Calculations on a cadmium-on-silver substitution (Cd_Ag) (site 1 of 3) in Ag3Cu3Sn2 [Pm] (Cd doping level: 16.7%) with PBEsol yield a lattice parameter along the a axis of 4.928 angstrom, a b-axis lattice constant of 4.398 angstrom, a lattice constant c of 6.087 angstrom, a mean dopant–neighbour distance over the 12 closest atoms of 2.955 angstrom and a lattice volume change on a per-atom basis of 2.314 %.
With PBEsol, we obtain for TiO2 [Pnma] a lattice parameter along the a axis of 5.917 angstrom, a b-axis lattice constant of 3.723 angstrom, a lattice constant c of 9.007 angstrom, a D_calc of 2.673 g/cc, an average nearest-neighbor distance ⟨dNN⟩ of 1.824 angstrom and a closest atom–atom distance of 1.769 angstrom. In the lab, TiO2 (rutile, P42/mnm) shows a density of 4.26 g/cm³ (specific gravity).